Relaxed structures from a DFT study of the aqueous cleavage of the Al-N bond of AlCl2(H2O)-NHAl(OH)2(H2O) (a cluster model of AlN) by water; 3 further explicit waters, hydrolysis

They can include metastable forms and fragments. Learned potentials proposed many of the starting structures.

The reactants' complex (2 Al, 2 Cl, 15 H, 1 N and 8 O atoms, singlet), relaxed in B3LYP-D4 in a continuum of water:
28
pbc="F F F"
O -2.852 0.939 -0.073
Al -1.559 0.074 0.751
O -0.665 1.152 1.847
O -1.912 -1.418 1.615
N -0.422 -0.511 -0.654
Al 1.516 -0.122 -0.815
O 1.031 1.712 -1.255
Cl 1.52 -0.859 -3.026
Cl 3.752 0.527 -0.925
O 1.627 0.332 1.084
O 1.97 -1.932 -0.221
O -1.418 2.472 -1.807
O 0.394 -2.874 1.653
H -3.499 1.43 0.453
H -0.769 2.104 1.703
H -2.329 -1.366 2.486
H 2.399 0.864 1.329
H -0.833 -0.183 -1.533
H 0.097 2 -1.515
H 1.667 2.248 -1.752
H 0.794 0.757 1.492
H -0.514 -1.529 -0.716
H 1.382 -2.313 0.512
H 2.007 -2.593 -0.931
H -1.692 2.25 -2.71
H -2.032 1.962 -1.213
H 0.801 -2.76 2.525
H -0.461 -2.365 1.695

The products' complex (2 Al, 2 Cl, 15 H, 1 N and 8 O atoms, singlet), relaxed in B3LYP-D4 in a continuum of water:
28
pbc="F F F"
O 0.941 -2.772 0.966
Al 1.324 -1.373 0.005
O 2.748 -1.506 -0.968
O -0.151 -1.081 -1
N 1.445 0.193 1.135
Al 0.166 2.481 -2.087
O -0.006 0.83 -2.672
Cl 2.111 2.753 -1.124
Cl 0.022 3.872 -3.756
O -1.203 1.386 1.407
O -2.308 -0.894 0.384
O -1.042 2.803 -0.863
O -1.555 -2.983 1.994
H 1.631 -3.19 1.498
H 3.11 -0.715 -1.388
H -0.109 -0.319 -1.693
H -1.049 -1.021 -0.507
H 1.934 0.964 0.661
H 0.497 0.552 -3.452
H 1.955 0.013 2.006
H -1.15 1.966 0.597
H 0.514 0.572 1.394
H -2.147 -1.626 1.03
H -2.052 -0.067 0.86
H -1.541 1.949 2.119
H -1.954 2.92 -1.165
H -1.518 -2.767 2.938
H -0.612 -2.94 1.681

The products' complex (2 Al, 2 Cl, 15 H, 1 N and 8 O atoms, singlet), relaxed in B3LYP-D4 in a continuum of water:
28
pbc="F F F"
O 0.898 0.133 0.953
Al 1.301 0.838 -0.727
O 3.007 1.094 -1.104
O -0.121 1.128 -1.759
N 1.052 2.708 0.053
Al -1.14 -2.912 0.232
O -0.567 -2.486 -1.364
Cl -1.427 -5.055 0.469
Cl -3.061 -1.947 0.654
O 1.498 -0.963 -1.448
O -2.321 1.207 -0.167
O 0.131 -2.313 1.28
O -1.004 1.468 2.197
H 0.645 -0.848 1.056
H 3.416 1.928 -0.841
H -0.314 0.46 -2.431
H -1.537 1.178 -0.782
H 1.274 3.418 -0.651
H -1.137 -2.538 -2.143
H 1.653 2.906 0.859
H 0.691 -1.582 -1.449
H 0.092 2.899 0.355
H -1.593 1.419 1.397
H -2.602 0.279 -0.085
H 2.27 -1.482 -1.178
H 0.11 -2.527 2.223
H 0.238 0.638 1.52
H -1.454 0.952 2.882
